*CH3OH + *I → *CH3O + *HI on Mo(321) / rev-vdW-DF2 (remark: this method missed its lab check) / activation barrier with respect to the separately adsorbed reactants 0.88 eV
gaseous CF3OCF3⁺, doublet, cation of: bis(trifluoromethyl) ether / ωB97X-D3(BJ) / smallest carbon-fluorine bond distance 1.280 Å / greatest internuclear distance among the carbon–fluorine bonds 1.291 Å / carbon–oxygen bond length 1.579 Å
aqueous ZrF3-OZr(OH)3 + HF reaction (Zr–O cleavage, ZrO2 cluster model), 3 further explicit waters, etchant at 1 mol/L, an alternative to the lowest path found, a path on which the metal first binds the new group / PBE0-D3(BJ)/SMD//B3LYP-D4 (remark: this method missed its lab check; the metal has fewer neighbors than in many solids, so may react far more easily than its film; the metal may hold too few waters; ωB97M-V's barriers on metals are below measured ones; forms with a further bridge, which can be much lower, were left out) / free energy of activation ΔG_act (25 °C, max. rise from reactants or any prior minimum) 50.6 kJ mol⁻¹
MFM capacitor at V = 0 (film: Pca21 Hf0.5Zr0.5O2 (001), both electrodes: TiN (111) with Ti termination), 8 cation planes thick, ordered alloy, rock-salt TiN strained to fit the film, abrupt single-domain model, polarization counted from cubic fluorite, with 1 O removed for each outermost cation at its top interface, at the top electrode / PBEsol with a finer k-mesh on r2SCAN+rVV10 geometries (remark: the same calculation in r2SCAN+rVV10 missed its lab check; a band edge is near the Fermi level in r2SCAN+rVV10, so carriers may spill into the film; includes any change in the interface's bonding) / change in electron barrier height on polarisation reversal (pointing away from the electrode minus towards it) 0.71 eV
freestanding HfO2 membrane with (101) faces and 5 cation layers, derived from the tetragonal P42/nmc polymorph, indexed on a 3.6 × 3.6 × 5.2 Å cell, at -3% biaxial strain, bare / r2SCAN+rVV10 (remark: not checked against measurements; the k-mesh can miss a band edge) / electron affinity from the bulk CBM, averaged over both surfaces 2.51 eV
adsorbed CH3C(CH2)C(CH3)CH3 on Ru(10-11) / RPBE//rev-vdW-DF2 (remark: the same calculation in rev-vdW-DF2 missed its lab check) / energy of formation from CH4(g) and H2(g) 5.52 eV
methylated amorphous SiO2 (a model of SiOCH), with 2.8 Si-CH3 and 1.4 OH per nm², carrying the product of O-H* + Ru(EtCp)2 → O-Ru(EtCp)* + EtCpH, reaction Ru(EtCp)* + H2 → RuH* + EtCpH, 1.45 nm² cell, gas at 10 Pa / transition-state theory on r2SCAN+rVV10 (remark: not checked against measurements; a lower path may exist; a spin crossing wasn't calculated; one patch of a glass that a learned potential made; the precursor's own reaction is doubtful; the slab may have a lower form) / Arrhenius activation energy referenced to the adsorbed state at 250 °C 1.80 eV / log10 of the prefactor of the reaction from the adsorbed state in s⁻¹ at 250 °C 13.3 / log10(k/s⁻¹) from the adsorbed state at 250 °C -4.0 / log10 of the forward turnover frequency in s⁻¹ at 250 °C, neglecting the reverse reaction -10.1
Cu2Al3 in No. 164, migration of a lattice Cu atom into a neighboring V_Cu site, 4.14 Å jump with fractional vector 0.33, 0.67, -0.68 / LAK + a wind-force scattering model (remark: the same calculation in r2SCAN missed its lab check; the jump passes through an intermediate minimum) / wind effective charge–resistivity product K for current along the hop direction (negative if the atom is pushed with the electrons) -82 μΩ-cm
bare RuAl(110), surface Ru atom (bonded to 6 Al and 4 Ru, and to 2 C of the adsorbate; 0.2 Å above the adsorbate-free surface's top heavy atom; one of 2 alike) beside reacted Cr(CO)6 (split into C5CrO5 (on Al and Ru) and CO (on Al and Ru)), coverage 1.00 per nm² / r2SCAN on r2SCAN+rVV10 geometries (remark: other products may be lower) / ground-state q_Bader(Ru) -1.11 e / final-state Bader charge of Ru, including the core-hole charge -1.08 e / initial-state Ru 3d5/2 CLS range over like atoms (max − min) 0.27 eV
beta-Si3N4 in No. 176, interstitial H atom neighboring a vacancy on the N sublattice, charge -1, spin 1/2, on the N site with 3 Si at a mean 1.74 Å, about C1 symmetry, nucleus: H with 2 Si at 1.58 to 1.71 Å, part of the defect, 1.58 Å from the atom with the most spin / HSE06 (remark: this charge is never the stable one) / ¹H principal hyperfine coupling constant (smallest in magnitude) 7.28 MHz / middle principal ¹H HFC value by magnitude 22.2 MHz / ¹H principal hyperfine coupling constant (largest in magnitude) 34.7 MHz
MoSi2 in No. 139, Cu substitutional on Mo / r2SCAN / net Bader charge of copper 0.01 e / Cu magnetic moment 0.0 μB / relaxation volume ΔV_rel 0.2 Å3 / d_min(Cu-Si) 2.61 Å / d_min(Cu-Mo) 3.20 Å
an isolated pair of neutral Mo and Pt atoms, lowest electronic state found, spin-unrestricted / scalar-relativistic MP2 (remark: unlike r2SCAN's) / difference between the numbers of majority- and minority-spin electrons at 1.8 Å 2
a-SiO_x with x = 1.75 (simulation cell: Si40O70), reaction Si-O + HF → Si-F + H-O of one molecule with one Si-O bond, mean over 3 typical bonds / rev-vdW-DF2 on r2SCAN+rVV10 geometries (remark: barely checked against measurements; the glass is a bond-switching model; probably about 0.2 eV too low, to judge by coupled cluster on molecules; at some sites the attacked bond doesn't fully break; at some sites a higher saddle may lie on the way) / ΔE‡ (relative to the separated gas molecule and glass) 1.03 eV / barrier height from the molecule's lowest-energy configuration adjacent to the bond 1.38 eV
[MnO2(OH)2]⁰(aq), tetrahedral, doublet / ωB97M-V/SMD//B3LYP-D4 with no outer waters / IAO partial charge of Mn 1.60 e / average IAO charge per hydroxide ligand -0.33 e / mean q_IAO per oxo ligand -0.47 e / IAO charge on the most positive H 0.430 e / net spin population (α − β) on Mn 1.16
hydroxylated β-Ga2O3(010), with 5.8 terminal OH and 5.8 bridging OH per nm², band of the bend of OH bonded to two Ga (mixed with the bend of OH bonded to Ga; the 5th highest in wavenumber of 6 such; 5 modes per cell), 1.4 nm² cell / r2SCAN+rVV10 (remark: such values missed their lab check in r2SCAN+rVV10; noisy force constants) / intensity-weighted mean harmonic frequency 848 1/cm / harmonic wavenumber with deuterium substituted for hydrogen 615 1/cm
polar orthorhombic HfO2 (Pca2₁) with N on 6.25% of anion sites, charge-compensated by vacancies on 3.12% of O sites, stress-free, Hf32O58N4 cell / r2SCAN / one third of the trace of the static dielectric tensor at fixed strain 24.5 / ε_a at fixed strain (static, long axis) 20.4 / static relative permittivity ε_r along the b axis at constant strain 25.4 / polar-axis (c) static dielectric constant, strain-clamped 27.6